Calculated properties

N12-SX run on Ag2ZnSnS4 in I-42m finished: computed largest gap near EF = 1.386 eV, computed E_LUMO − E_HOMO = 1.386 eV